Computed values

Q: What does HSE06 hybrid DFT give for Ca2Mg3Au2Ga (0 1 0) (Cm) (4.4 Å thin film) (remark: doubtful: it includes the strain energy of another functional's geometry)?
A: The surface energy per unit area is 0.86 J/m².

Q: What does PET-OMat-S (machine-learned potential) give for the (11-20) surface of ZrMo2SiC4 (P3m1) (6.8 Å film)?
A: The surface energy per unit area is 1.86 J/m².

Q: What does DFT (PBEsol) give for Nb5Mo3 (1 1 0) (P4/mmm) (11.3 Å thin film)?
A: The surface energy per unit area is 2.71 J/m².

Task: estimate the HISS result for the (11-20) surface of CaYPt4Sn2 (P-6m2) (6.8 Å film) (remark: doubtful: it includes the strain energy of another functional's geometry).
Answer: surface energy per unit area 1.25 J/m²

Q: What does EAM (force field) give for the (110) surface of Zr3Ag5 (P4/mmm) (11.8 Å film)?
A: The surface energy per unit area is 1.14 J/m².

Q: What does r2SCAN meta-GGA give for CaNiO3 (1 0 0) (I4/mcm) (10.1 Å thin film)?
A: The surface energy per unit area is 1.05 J/m².

Task: estimate the optPBE-vdW result for Mg2Y3Au2AgIn (1 1 0) (Amm2) (3.8 Å thin film) (remark: doubtful: it includes the strain energy of another functional's geometry).
Answer: surface energy per unit area 1.23 J/m²

Q: What does PET-OMAD-S (machine-learned potential) give for Rb2K2BeAs2 (11-20) (R-3m) (11.4 Å thin film)?
A: The surface energy per unit area is 0.27 J/m².

Q: What does DFT-LDA give for the (10-11) surface of AlB2-type CrB2 (P6/mmm) (9.6 Å film) (remark: doubtful: it includes the strain energy of another functional's geometry)?
A: The surface energy per unit area is 1.58 J/m².

Q: What does DFT (PBEsol) give for UPd2Ge2 (1 0 0) (I4/mmm) (8.2 Å thin film) (remark: not the ground state)?
A: The surface energy per unit area is 1.66 J/m².

Task: estimate the HSE06 hybrid DFT result for BaSrF2 (11-20) (R-3m) (4.4 Å thin film) (remark: doubtful: it includes the strain energy of another functional's geometry).
Answer: surface energy per unit area 0.34 J/m²

Q: What does HSE06 hybrid DFT give for the (110) surface of Nb8W (I4/mmm) (20.8 Å film) (remark: doubtful: it includes the strain energy of another functional's geometry)?
A: The surface energy per unit area is 2.29 J/m².

Task: estimate the MS0 result for Be2Hf (11-20) (P6/mmm) (3.8 Å thin film) (remark: doubtful: it includes the strain energy of another functional's geometry).
Answer: surface energy per unit area 2.47 J/m²

Q: What does OFR2 give for AgCu2Al2 (1 0 0) (P4/mbm) (10.7 Å thin film) (remark: doubtful: it includes the strain energy of another functional's geometry)?
A: The surface energy per unit area is 1.19 J/m².

Q: What does HSE06 hybrid DFT give for FeCo2 (0 0 1) (C2/m) (15.8 Å thin film) (remark: doubtful: it includes the strain energy of another functional's geometry)?
A: The surface energy per unit area is 2.66 J/m².

Task: estimate the DFT (PBEsol) result for Mg4YPt2 (0 0 1) (P4_2/mnm) (6.7 Å thin film).
Answer: surface energy per unit area 1.18 J/m²